Calculated properties

| Formula | Space group | System | Method | Remark | Electron work function [eV] |
|---|---|---|---|---|---|
| LaPtGa2Al | Imm2 | (100) surface, 4.3 Å film | DFT-PBEsol | - | 4.05 |
| (100) AuNb4 surface | C2/m | 6.7 Å thick film | DFT-r2SCAN | - | 3.54 |
| (110) CuLaCa2 surface | P4mm | 10.2 Å thick film | DFT-HSE06 | - | 2.87 |
| VPt4 | I4/m | (110) surface, 8.7 Å film | rMS-RPBEl | - | 4.92 |
| (110) Cu7Rh3 surface | C2/m | 14.1 Å thick film | HISS | - | 4.62 |
| (11-20) Sc2GeN surface | P63/mmc | 8.0 Å thick film | DFT-HSE06 | - | 2.96 |
| (101) Ag5HfMg4 surface | P4/mmm | 12.5 Å thick film | HISS | - | 3.82 |
| (001) FePSe surface | P21/c | 5.3 Å thick film | DFT-PBEsol | - | 4.96 |
| GaAuCa | - | (100)-oriented slab, ≈8-Å-thick layer with the outermost Ca substituted by Ba, indices in the ordered crystal's lattice basis | DFT-HSE06 | - | 2.09 |
| (100) SnPt2Ca2 surface | Immm | 4.4 Å thick film | DFT-PBEsol | - | 3.35 |
| (10-10) Sn4CuAuCo2 surface | P-3m1 | 7.0 Å thick film | HISS | doubtful | 4.61 |
| (110) AuMoZr2 surface | P4/mmm | 9.6 Å thick film | HSE03+SOC | - | 4.14 |